{"compound": "NbTaN2", "space_group": "P-6m2, hexagonal", "system": "-1.5% biaxial (0001) strain at constant perpendicular cell length", "method": "DFT (PBE)", "density of states N(E) averaged over approximately EF ± 0.4 eV [states/eV per atom]": 0.176, "energy relative to the unstrained structure [meV atom⁻¹]": 13.04, "mean in-plane normal stress in the tension-positive convention [GPa]": -13.29}
{"compound": "Hf2TiMoSi4", "space_group": "Pmmm, orthorhombic", "system": "at p = 16 GPa", "method": "PW91", "theoretical VBM–CBM gap [eV]": 0.0}